{"formula": "the reaction C2H2* → CHC* + H* on Al-terminated γ-TiAl(110)", "xc": "rev-vdW-DF2", "remark": "this method missed its lab check", "barrier height from the adsorbed reactant to the transition state [eV]": 0.51, "TS energy vs. gas-phase reactant [eV]": -2.15}
{"formula": "reaction Rh(cod)(Cp)* → Rh(cod)* + (Cp)* on Rh(111)", "case": "cod: 1,5-cyclooctadiene", "xc": "optB88-vdW//rev-vdW-DF2", "remark": "the same calculation in rev-vdW-DF2 missed its lab check; the path may rise further; only an estimate, as no saddle converged", "barrier height from the adsorbed reactant to the transition state [eV]": 0.40, "TS energy vs. gas-phase reactant [eV]": -1.11}